Within r2SCAN+rVV10, Se71Si29 glass (remark: a learned potential made the glass) is found to have a mean Born effective charge of selenium of -0.90 e and a mean Born effective charge of silicon of 2.21 e.

amorphous Si95Al5 oxynitride with 44% N was studied in r2SCAN+rVV10 (remark: a learned potential made the glass), where its mean Born effective charge of aluminum equals 2.70 e, its mean Born effective charge of nitrogen equals -2.15 e, its mean Born effective charge of oxygen equals -1.81 e and its mean Born effective charge of silicon equals 3.19 e.